DFT results

With HSE06, we obtain for substitutional Zn on the Ga site neighboring a Ga-on-As antisite defect in zinc blende gallium monoarsenide (F-43m) a pair binding energy for Fermi energy at the valence band edge (isolated defects minus complex) of 0.82 eV, a pair binding energy for Fermi energy at mid-gap (isolated defects minus complex) of 0.38 eV, a pair binding energy for Fermi energy at the conduction band edge (isolated defects minus complex) of -0.86 eV and a pair binding energy for neutral pair from neutral constituents (isolated defects minus complex) of 0.93 eV.
With HSE06, we obtain for a Nb vacancy in fergusonite yttrium orthoniobate a trap level E<sub>t</sub> − E<sub>v</sub> (+3/+2) of 0.02 eV, a trap depth E<sub>c</sub> − E<sub>t</sub> (+3/+2) of 5.22 eV, a trap level E<sub>t</sub> − E<sub>v</sub> (+2/0) of 1.42 eV, a trap depth E<sub>c</sub> − E<sub>t</sub> (+2/0) of 3.82 eV, an acceptor ionization energy (0/−1) of 2.15 eV and a trap depth E<sub>c</sub> − E<sub>t</sub> (0/−1) of 3.09 eV.
Calculations on interstitial Sc in O<sub>6</sub>ScY<sub>3</sub> (Ia-3) with r2SCAN with HSE06 band edges yield an acceptor ionization energy (0/−1) of 4.83 eV, a trap depth E<sub>c</sub> − E<sub>t</sub> (0/−1) of 0.54 eV, a trap level E<sub>t</sub> − E<sub>v</sub> (−1/−2) of 5.12 eV, a trap depth E<sub>c</sub> − E<sub>t</sub> (−1/−2) of 0.25 eV, a trap level E<sub>t</sub> − E<sub>v</sub> (−2/−3) of 5.32 eV and a trap depth E<sub>c</sub> − E<sub>t</sub> (−2/−3) of 0.04 eV.
Calculations on a random alloy of CdS0.375Te0.625 (P63mc) with r2SCAN+rVV10 yield a mixing energy of 26.1 meV per atom, a symmetric Margules parameter W of 0.223 eV per shared site, a calculated density of 5.53 g/cc and an excess volume relative to Vegard's law of -0.5 %.
With r2SCAN, we obtain for interstitial H neighboring substitutional Cl on the O site in red copper oxide (Cu<sub>2</sub>O) (Pn-3m) (remark: the host may rearrange around Cl_O(-1); the host may rearrange around H_i(-1)) a pair binding energy for (Cl<sub>O</sub>-H<sub>i</sub>)[−2] formed from Cl<sub>O</sub>[−1] + H<sub>i</sub>[−1] (isolated defects minus complex) of 0.63 eV.
With r2SCAN, we obtain for the (110) surface of Ba3Ta5O15 (P4/mbm) (ending in half a plane of Ba over O) an azimuthally averaged tensile surface stress of 2.2 N/m.
Calculations on Nd on Sr's site in scheelite SrWO4 (I41/a) (in the growth that favours it most) with r2SCAN with HSE06 band edges (remark: further charges may be stable) yield a defect formation energy at the valence band maximum (q = +1) of -4.15 eV and a defect formation energy at the valence band maximum (q = 0) of 0.50 eV.
With r2SCAN, we obtain for the (100) facet of rhodium(IV) oxide (RhO<sub>2</sub>) (P4<sub>2</sub>/mnm) (terminated by O over Rh) a γ<sub>surf</sub> of 1.86 J m⁻².
With r2SCAN, we obtain for Zn migration by the vacancy mechanism in Al2O3 (corundum, on Al's site, paired with a vacancy of Al, charge -4) (remark: The guest and the vacancy have formal charges of one sign, so they may repel, and be kept together only by the definition; this method missed its lab check) a [1 2 -1] migration barrier of 2.43 eV.
Calculations on a neutral Ba vacancy in BaSb<sub>2</sub>Zn<sub>2</sub> (Pnma) (in the barium-rich limit) with r2SCAN+rVV10 yield an energy of formation with atoms fixed at their unrelaxed positions of 3.58 eV.
Calculations on a Cd vacancy in Cd<sub>4</sub>SeTe<sub>3</sub> (P-43m) with r2SCAN+rVV10 with HSE06 band edges yield a 300 K emission peak width (FWHM) for capture of a CBM electron by the -1 charge state of 0.32 eV.
Calculations on the (001) facet of M'-ytterbium orthotantalate (terminated by a half layer of O over O, YbTa, O and 2 O) with r2SCAN yield a sphere-integrated magnetic moment of the topmost ytterbium atoms of 0.89 μ_B.
With r2SCAN, we obtain for C<sub>3</sub>Mn<sub>7</sub> (Pnma) a distance between the nearest manganese and carbon atoms of 1.99 Å.
Calculations on substitutional Ce on the Zn site in MgSe<sub>8</sub>Zn<sub>7</sub> (F-43m) (Wyckoff position 4b at (0.5, 0.5, 0.5)) with r2SCAN with HSE06 band edges (remark: further charges may be stable) yield a number of singly occupied orbitals in the +1 charge state of 1.
With r2SCAN, we obtain for a dilute V solute in Co<sub>2</sub>Ge<sub>2</sub>Sr (I4/mmm) (remark: it replaces Co; with a chemical potential of -0.05 eV for the replaced atom) a heat of solution ΔH<sub>sol</sub> from the pure element of 0.20 eV.
With r2SCAN, we obtain for the (021) facet of MoW<sub>5</sub> (Cmmm) (terminated by W over W, W, W and W) an E<sub>vac</sub> − E<sub>F</sub> of 3.99 eV.
Calculations on the (101) facet of Al<sub>2</sub>BeN<sub>4</sub>Si (I-42m) (terminated by a half layer of Be over N, from the bulk band edges) with r2SCAN yield an electron affinity (EA) of 2.43 eV.
Calculations on interstitial H in N<sub>3</sub>NbSr<sub>2</sub> (C2/c) (growth conditions giving the lowest defect formation energy) with r2SCAN with HSE06 band edges yield an energy of defect formation with the Fermi level at the gap centre of 0.53 eV.
With r2SCAN, we obtain for the (110) facet of orthorhombic beryllium silicon nitride (Pna2<sub>1</sub>) (terminated by BeN over BeN and SiN) a surface relaxation Δz of the outer N atoms (relative to the slab center, outward positive) of 0.09 Å and a surface relaxation Δz of the outer Be atoms (relative to the slab center, outward positive) of -0.18 Å.
With r2SCAN, we obtain for the (10-10) surface of LaCo4B (P6/mmm) (ending in La2Co2 over CoB) an E<sub>vac</sub> − E<sub>F</sub> of 2.93 eV.
With r2SCAN, we obtain for the (001) facet of Pt<sub>2</sub>S<sub>4</sub>Sr (P2<sub>1</sub>/m) (terminated by a half layer of Sr<sub>2</sub>S<sub>2</sub> over S, from the bulk band edges) an electron affinity (EA) of 2.32 eV.
Calculations on the (010) facet of MnSi<sub>2</sub>Sm (Cmcm) (terminated by Si over Sm) with r2SCAN yield a surface relaxation Δz of the outer Si atoms (relative to the slab center, outward positive) of 0.04 Å.
Calculations on the (100) facet of P<sub>2</sub>S<sub>6</sub>Zr (P4<sub>2</sub>/m) (terminated by P over 2 S) with r2SCAN yield an E<sub>vac</sub> − E<sub>F</sub> of 5.61 eV.
With r2SCAN+rVV10, we obtain for the (100) facet of As<sub>4</sub>Ba<sub>4</sub>Ti (P-43n) (terminated by 2 Ba over 2 As (out of Ba<sub>4</sub>As<sub>2</sub>) and Ti, from the bulk band edges) an ionization potential of 2.53 eV.